Computed values

* Si0.5Ge0.5(100)-(2×1):Cl (one Cl per dimer atom), etch step (*Si)GeCl3 → *SiCl + GeCl2(g) (GeCl2 leaving; once the site has reacted with 2 HCl), at the Ge that starts bonded to Cl at 2.15, Cl at 2.15, Cl at 2.15 and Si at 2.43 Å, whose 2.15 Å bond breaks, whose 2.43 Å bond breaks, 1.22 nm² cell: transition-state theory on r2SCAN+rVV10 (remark: this method missed its lab check on barriers; includes the strain of a crowded layer; one random arrangement of the alloy) barrier-crossing rate constant at 25 °C, expressed as log10(k/s⁻¹) -1.7, barrier-crossing rate constant at 250 °C, expressed as log10(k/s⁻¹) 4.6, barrier-crossing rate constant at 600 °C, expressed as log10(k/s⁻¹) 7.9
* (110) face of tungsten with 0.5 monolayer of atomic oxygen in a (2×1) superstructure on threefold-coordinated hollow sites, reaction N2H4 → NHNH2* + H* (dissociative adsorption), 1.13 nm² cell: transition-state theory on RPBE//r2SCAN+rVV10 (remark: r2SCAN+rVV10 missed its lab check on barriers) log10 of the surface reaction rate constant in s⁻¹, starting from the adsorbed state, at 100 °C 7.7, log10 of the surface reaction rate constant in s⁻¹, starting from the adsorbed state, at 200 °C 8.8, log10 of the surface reaction rate constant in s⁻¹, starting from the adsorbed state, at 300 °C 9.6, log10 of the surface reaction rate constant in s⁻¹, starting from the adsorbed state, at 400 °C 10.1
* H/InN(0001), with the reaction site excluded from the H coverage, reaction NH2* + H* → NH3(g) (recombinative desorption) at two neighbouring top atoms (In-NH2 and In-H), H on three top atoms in four, 1.30 nm² cell: transition-state theory on HSE06-D3(BJ)//r2SCAN+rVV10 (remark: r2SCAN+rVV10 missed its lab check on barriers; the surface rearranged as it relaxed) log10[k(400 °C)/s⁻¹] 3.7, log10[k(550 °C)/s⁻¹] 5.6, log10[k(700 °C)/s⁻¹] 6.9
* clean rutile GeO2(110) surface, etch step *OH + *OH → *O + H2O(g) (H2O forming from OH and a neighbouring OH; once the site has reacted with 2 HCl), 1.07 nm² cell: transition-state theory on RPBE//r2SCAN+rVV10 (remark: not checked against measurements; sensitive to the slab's thickness; the initial surface may have a lower form; the products lie above the transition state) barrier-crossing rate constant at 25 °C, expressed as log10(k/s⁻¹) -17.5, barrier-crossing rate constant at 250 °C, expressed as log10(k/s⁻¹) -4.1, barrier-crossing rate constant at 600 °C, expressed as log10(k/s⁻¹) 3.0
* adsorbate-free Pt(111), reaction AlMe2* → AlMe* + Me* (further dissociation; following AlMe3 → AlMe2* + Me*; the grafted Al is bonded to three Pt of the surface), 1.07 nm² cell: transition-state theory on r2SCAN+rVV10 (remark: not checked against measurements; a ligand had already left the adsorbed group, unlike in the equation; its electronic state is in doubt; the starting fragment isn't quite the equation's; the starting surface has a lower form) log10 of the rate constant in s⁻¹ from the start of the path at 100 °C -7.1, log10 of the rate constant in s⁻¹ from the start of the path at 200 °C -3.1, log10 of the rate constant in s⁻¹ from the start of the path at 300 °C -0.5, log10 of the rate constant in s⁻¹ from the start of the path at 400 °C 1.3
* α-cristobalite SiO2(101) with 4.9 single silanols per nm², reaction O-V(NMe2)3* → O-VH(NMe2)2* + MeN=CH2 (β-hydride elimination; following O-H* + V(NMe2)4 → O-V(NMe2)3* + HNMe2; the grafted V is bonded to one O of the surface), 1.63 nm² cell: transition-state theory on ωB97M-V//r2SCAN+rVV10 with a CCSD(T) cluster correction (remark: not checked against measurements; the products lie above the transition state; the reference surface isn't in its lowest form) log10 of the rate constant in s⁻¹ from the start of the path at 100 °C -14.6, log10 of the rate constant in s⁻¹ from the start of the path at 200 °C -8.8, log10 of the rate constant in s⁻¹ from the start of the path at 300 °C -5.1, log10 of the rate constant in s⁻¹ from the start of the path at 400 °C -2.5
* LaF3(0001), ligand transfer F* + BF2Cl → Cl* + BF3, which hands Cl to a top La atom (originally bonded to 9 F), 1.33 nm² cell: transition-state theory on r2SCAN+rVV10 (remark: this method missed its lab check on barriers; a higher saddle may lie on the way; a lower path may exist; the products lie above the transition state) log10 of the surface reaction rate constant in s⁻¹ at 150 °C, from the adsorbed state 9.3, log10 of the surface reaction rate constant in s⁻¹ at 250 °C, from the adsorbed state 10.1, log10 of the surface reaction rate constant in s⁻¹ at 350 °C, from the adsorbed state 10.6
* a-Si2N2O (1.7 NH2 nm⁻², 3.4 OH nm⁻², 3.4 NH nm⁻²), etch step (*NH)2(*O)SiF + HF(g) + NH3(g) → (*NH)2SiF2 + *OH + NH3(g) (HF breaking the Si-O back bond, with NH3 as the proton's relay), at the Si that starts bonded to F at 1.59, O at 1.64, N at 1.69 and N at 1.71 Å, whose 1.64 Å bond breaks, 1.18 nm² cell: transition-state theory on HSE06-D3(BJ)//r2SCAN+rVV10 (remark: r2SCAN+rVV10 missed its lab check on barriers; a proton is already shared or passed in the adsorbed state; its edge-sharing tetrahedra may be unusually reactive; one patch of a glass that a learned potential made; one site of one small amorphous model; the surface is metastable, as it has a lower form) log10 k (k in s⁻¹, reaction from the adsorbed state, 25 °C) -11.7, log10 k (k in s⁻¹, reaction from the adsorbed state, 250 °C) -1.6, log10 k (k in s⁻¹, reaction from the adsorbed state, 600 °C) 3.7
* Ge(100)-(2×1), with one H on each dimer atom, etch step (*Ge)2(*GeH)Ge(NH2) + HCl(g) → (*Ge)2GeCl(NH2) + *GeH2 (HCl breaking the Ge-Ge dimer bond), 1.28 nm² cell: transition-state theory on HSE06-D3(BJ)//r2SCAN+rVV10 (remark: r2SCAN+rVV10 missed its lab check on barriers; a higher saddle may lie on the way; a proton is already shared or passed in the adsorbed state) log10 k (k in s⁻¹, reaction from the adsorbed state, 25 °C) -16.0, log10 k (k in s⁻¹, reaction from the adsorbed state, 250 °C) -3.4, log10 k (k in s⁻¹, reaction from the adsorbed state, 600 °C) 3.5
* H:Si(100)-2×1 with both atoms of every dimer singly terminated, reaction Si-H* + SiH3(NiPr2) → Si-NiPr2* + SiH4 (ligand's swap with surface hydrogen), 1.18 nm² cell: transition-state theory on HSE06-D3(BJ)//r2SCAN+rVV10 with a ωB97M-V cluster correction (remark: not checked against measurements; a higher saddle may lie on the way) base-10 logarithm of the forward reaction rate constant (s⁻¹) from the adsorbed complex at 100 °C -10.7, base-10 logarithm of the forward reaction rate constant (s⁻¹) from the adsorbed complex at 200 °C -5.9, base-10 logarithm of the forward reaction rate constant (s⁻¹) from the adsorbed complex at 300 °C -2.7, base-10 logarithm of the forward reaction rate constant (s⁻¹) from the adsorbed complex at 400 °C -0.5
* β-phase Si3N4(0001) at coverages of 6.0 NH2 nm⁻² and 6.0 NH nm⁻², reaction N-SiHCl2* + NH2 → N-SiCl2* + NH3 (hydrogen abstraction by a radical; following N-H* + SiHCl3 → N-SiHCl2* + HCl; the grafted Si is bonded to one NH of the surface), 1.50 nm² cell: transition-state theory on HSE06-D3(BJ)//r2SCAN+rVV10 with a CCSD(T) cluster correction (remark: not checked against measurements) base-10 logarithm of the forward reaction rate constant (s⁻¹) from the adsorbed complex at 300 °C 9.4
* hydroxylated anatase TiO2(001) (4.7 terminal OH nm⁻²), reaction O-H* + TiCp(OMe)3 → O-Ti(C5H5)(OMe)2* + MeOH (first ligand exchange), 1.28 nm² cell: transition-state theory on r2SCAN+rVV10 (remark: this method missed its lab check on barriers; a higher saddle may lie on the way; a lower path may exist; the products lie above the transition state) log10 of the surface reaction rate constant in s⁻¹, starting from the adsorbed state, at 100 °C 5.7, log10 of the surface reaction rate constant in s⁻¹, starting from the adsorbed state, at 200 °C 7.3, log10 of the surface reaction rate constant in s⁻¹, starting from the adsorbed state, at 300 °C 8.3, log10 of the surface reaction rate constant in s⁻¹, starting from the adsorbed state, at 400 °C 9.0
* adsorbate-free Ta(110), reaction Et* + H* → C2H6 (ligand's removal by adsorbed hydrogen; following C2H6 → Et* + H*), 1.23 nm² cell: transition-state theory on r2SCAN+rVV10 (remark: not checked against measurements) log10[k(100 °C)/s⁻¹] -11.8, log10[k(200 °C)/s⁻¹] -6.4, log10[k(300 °C)/s⁻¹] -2.8, log10[k(400 °C)/s⁻¹] -0.4
* otherwise bare AlSb(110), reaction H* + H* → H2(g) (recombinative desorption) at two bonded surface atoms (Al-H and Sb-H), 1.61 nm² cell: transition-state theory on r2SCAN+rVV10 (remark: this method missed its lab check on barriers) log10[k(400 °C)/s⁻¹] 6.0, log10[k(550 °C)/s⁻¹] 7.3, log10[k(700 °C)/s⁻¹] 8.2
* GaN(10-10), with one NH2 on each top Ga and one H on each top N, reaction NH2* + MeOH → OMe* + NH3 (surface group's replacement), 0.99 nm² cell: transition-state theory on r2SCAN+rVV10 (remark: not checked against measurements) base-10 logarithm of the forward reaction rate constant (s⁻¹) from the adsorbed complex at 300 °C 2.8, base-10 logarithm of the forward reaction rate constant (s⁻¹) from the adsorbed complex at 400 °C 4.1
* β-Ga2O3(010), hydroxylated, terminal OH 5.8 nm⁻², bridging OH 5.8 nm⁻², reaction O-GaEt2* + O3 → O-GaEt(CH2CH2-OOOH)* (oxidant's insertion; following O-H* + GaEt3 → O-GaEt2* + C2H6; the grafted Ga is bonded to one O and one OH of the surface), 1.37 nm² cell: transition-state theory on RPBE//r2SCAN+rVV10 (remark: not checked against measurements; a higher saddle may lie on the way; a lower path may exist; an electron probably moves on adsorption; its electronic state is in doubt; one determinant describes ozone poorly; the surface has already gained unpaired spins) log10 of the surface reaction rate constant in s⁻¹, starting from the adsorbed state, at 100 °C 3.6, log10 of the surface reaction rate constant in s⁻¹, starting from the adsorbed state, at 200 °C 5.5, log10 of the surface reaction rate constant in s⁻¹, starting from the adsorbed state, at 300 °C 6.7, log10 of the surface reaction rate constant in s⁻¹, starting from the adsorbed state, at 400 °C 7.6
* bare α-Al2O3(1-102), etch step *OH + *OH → *O + H2O(g) (H2O forming from OH and a neighbouring OH; once the site has reacted with 2 HCl), 1.22 nm² cell: transition-state theory on HSE06-D3(BJ)//r2SCAN+rVV10 (remark: not checked against measurements; the initial surface may have a lower form; the products lie above the transition state) barrier-crossing rate constant at 25 °C, expressed as log10(k/s⁻¹) -11.4, barrier-crossing rate constant at 250 °C, expressed as log10(k/s⁻¹) -0.7, barrier-crossing rate constant at 600 °C, expressed as log10(k/s⁻¹) 5.0
* bare bixbyite In2O3(111), etch step SOCl2(g) → Cl (on 2 In) + SOCl (on 1 In and 1 O), with the surface's In-O parted (SOCl2 breaking its S-Cl bond), 1.78 nm² cell: transition-state theory on HSE06-D3(BJ)//r2SCAN+rVV10 (remark: not checked against measurements) log10 k (k in s⁻¹, reaction from the adsorbed state, 25 °C) 7.7, log10 k (k in s⁻¹, reaction from the adsorbed state, 250 °C) 9.9, log10 k (k in s⁻¹, reaction from the adsorbed state, 600 °C) 11.0
* clean Y2O3(111) surface of the bixbyite phase, ligand transfer O* + BF3 → O-BF2* + F*, which hands F to a top Y atom (originally bonded to 5 O), 1.94 nm² cell: transition-state theory on ωB97M-V//r2SCAN+rVV10 (remark: not checked against measurements; the ligand ends on another atom) log10 of the surface reaction rate constant in s⁻¹ at 150 °C, from the adsorbed state 7.9, log10 of the surface reaction rate constant in s⁻¹ at 250 °C, from the adsorbed state 9.0, log10 of the surface reaction rate constant in s⁻¹ at 350 °C, from the adsorbed state 9.8
* OH/H-terminated GaAs(110) (OH on every top Ga, H on every top As), etch step *Ga + *OH + HCl(g) → *Ga-Cl + H2O(g) (HCl turning OH into H2O), 1.35 nm² cell: transition-state theory on HSE06-D3(BJ)//r2SCAN+rVV10 (remark: not checked against measurements; a higher saddle may lie on the way; the saddle covers only a later part of the step; the surface is metastable, as it has a lower form) log10 of the rate constant of crossing the barrier in s⁻¹ from the start of the path, 25 °C 10.8, log10 of the rate constant of crossing the barrier in s⁻¹ from the start of the path, 250 °C 11.6, log10 of the rate constant of crossing the barrier in s⁻¹ from the start of the path, 600 °C 12.1
* otherwise clean GaP(001)(2×4) terminated by heterodimers, reaction C2H5* + H* → C2H6(g) (recombinative desorption) at the two atoms of one dimer (Ga-C2H5 and P-H), 2.36 nm² cell: transition-state theory on HSE06-D3(BJ)//r2SCAN+rVV10 (remark: r2SCAN+rVV10 missed its lab check on barriers; a higher saddle may lie on the way; the surface rearranged as it relaxed) lg(k/s⁻¹) for passage through the transition state at 400 °C 1.3, lg(k/s⁻¹) for passage through the transition state at 550 °C 3.4, lg(k/s⁻¹) for passage through the transition state at 700 °C 4.9
* NH-terminated TiN(111) with NH at every N site of the next layer, reaction N-H* + SiH2Cl2 → N-SiH2Cl* + HCl (first ligand exchange), 0.93 nm² cell: transition-state theory on r2SCAN+rVV10 (remark: this method missed its lab check on barriers) log10 of the surface reaction rate constant in s⁻¹, starting from the adsorbed state, at 300 °C 7.2, log10 of the surface reaction rate constant in s⁻¹, starting from the adsorbed state, at 400 °C 7.9
* (110) surface of diamond covered with hydrogen except at the reaction site, reaction B(CH3)3(g) → B(CH3)2* + CH3* (dissociative adsorption) at two bonded surface atoms (bare C and bare C), 1.07 nm² cell: transition-state theory on r2SCAN+rVV10 (remark: this method missed its lab check on barriers; a higher saddle may lie on the way) log10 of the surface reaction rate constant in s⁻¹, starting from the adsorbed state, at 700 °C 5.6, log10 of the surface reaction rate constant in s⁻¹, starting from the adsorbed state, at 900 °C 6.8, log10 of the surface reaction rate constant in s⁻¹, starting from the adsorbed state, at 1100 °C 7.6
* adsorbate-free AlAs(110), reaction Mg (adatom) + Al (top layer) → Mg (top layer) + Al (adatom) (an adatom's exchange into the top layer), 1.36 nm² cell: transition-state theory on rev-vdW-DF2//r2SCAN+rVV10 (remark: not checked against measurements) log10[k(400 °C)/s⁻¹] 3.0, log10[k(550 °C)/s⁻¹] 4.9, log10[k(700 °C)/s⁻¹] 6.2
* bare Co(0001), reaction ZnEt* → Zn* + Et* (further dissociation; following ZnEt2 → ZnEt* + Et*; the grafted Zn is bonded to three Co of the surface), 0.84 nm² cell: transition-state theory on rev-vdW-DF2//r2SCAN+rVV10 (remark: not checked against measurements) log10[k(100 °C)/s⁻¹] 1.4, log10[k(200 °C)/s⁻¹] 3.7, log10[k(300 °C)/s⁻¹] 5.3, log10[k(400 °C)/s⁻¹] 6.4
* Ge(001) 2×1 surface without co-adsorbates, reaction H* + H* → H2(g) (recombinative desorption) at facing atoms of two dimer rows (Ge-H and Sn-H), 2.56 nm² cell: transition-state theory on r2SCAN+rVV10 (remark: this method missed its lab check on barriers) log10[k(300 °C)/s⁻¹] 0.9, log10[k(400 °C)/s⁻¹] 2.8, log10[k(500 °C)/s⁻¹] 4.2
* clean Si(001)-(2×1) under +3.0% biaxial strain, reaction In (second layer) + Si (top layer) → In (top layer) + Si (second layer) (direct exchange between the top two layers; the two bonded atoms swap places directly, with no adatom or vacancy to help), 2.51 nm² cell: transition-state theory on rev-vdW-DF2//r2SCAN+rVV10 (remark: not checked against measurements; a bare dimer is flat rather than buckled in some state; its electronic state is in doubt; on this stretched face a flat dimer may be lower) log10[k(400 °C)/s⁻¹] 7.0, log10[k(600 °C)/s⁻¹] 8.5, log10[k(800 °C)/s⁻¹] 9.4, log10[k(1000 °C)/s⁻¹] 10.1
* fluorine-passivated wurtzite ZnO(10-10) with 11.9 fluorine atoms per nm², ligand transfer F* + SiI(CH3)3 → I* + SiF(CH3)3, which hands I to a top Zn atom (originally bonded to 4 F and 1 O), 1.34 nm² cell: transition-state theory on r2SCAN+rVV10 (remark: this method missed its lab check on barriers; a higher saddle may lie on the way; the surface is metastable, as it has a lower form) log10 of the surface reaction rate constant in s⁻¹ at 150 °C, from the adsorbed state 7.8, log10 of the surface reaction rate constant in s⁻¹ at 250 °C, from the adsorbed state 8.8, log10 of the surface reaction rate constant in s⁻¹ at 350 °C, from the adsorbed state 9.4
* otherwise clean GaSb(110), reaction C(CH3)3* → H* + CH2C(CH3)2(g) (β-hydride elimination; the group's β H atom goes to a surface Sb atom that is bonded to its site) at two bonded surface atoms (Ga-C(CH3)3 and bare Sb), 1.58 nm² cell: transition-state theory on RPBE//r2SCAN+rVV10 (remark: not checked against measurements; a lower path may exist) log10 of the rate constant in s⁻¹ from the start of the path at 400 °C 0.2, log10 of the rate constant in s⁻¹ from the start of the path at 550 °C 2.6, log10 of the rate constant in s⁻¹ from the start of the path at 700 °C 4.3
* NiAl(110) with a terrace Br coverage of 4.3 nm⁻², etch step *NiBr + *Br → NiBr2(g) (the Ni is an adatom, and takes Br from the terrace), 0.92 nm² cell: transition-state theory on RPBE//r2SCAN+rVV10 (remark: not checked against measurements; a structure isn't fully relaxed; the products lie above the transition state) lg(k/s⁻¹) for passage over the barrier at 25 °C 10.3, lg(k/s⁻¹) for passage over the barrier at 250 °C 11.2, lg(k/s⁻¹) for passage over the barrier at 600 °C 11.7
* amorphous Ta2O5 with 4.7 OH per nm², reaction O-H* + O-Ti(OiPr)3* → (O)2Ti(OiPr)2* + iPrOH (later ligand exchange; following O-H* + Ti(OiPr)4 → O-Ti(OiPr)3* + iPrOH; the grafted Ti is bonded to two O and one OH of the surface), 1.27 nm² cell: transition-state theory on r2SCAN+rVV10 (remark: this method missed its lab check on barriers; one patch of a glass that a learned potential made; the products lie above the transition state) log10 of the rate constant in s⁻¹ from the start of the path at 100 °C 11.3, log10 of the rate constant in s⁻¹ from the start of the path at 200 °C 11.5, log10 of the rate constant in s⁻¹ from the start of the path at 300 °C 11.7, log10 of the rate constant in s⁻¹ from the start of the path at 400 °C 11.8
* bare Al(111), reaction SiH4 → SiH3* + H* (dissociative adsorption), 1.10 nm² cell: transition-state theory on rev-vdW-DF2//r2SCAN+rVV10 (remark: r2SCAN+rVV10 missed its lab check on barriers; a barrierless path may exist; a higher saddle may lie on the way) log10 of the surface reaction rate constant in s⁻¹, starting from the adsorbed state, at 300 °C 5.3, log10 of the surface reaction rate constant in s⁻¹, starting from the adsorbed state, at 400 °C 6.1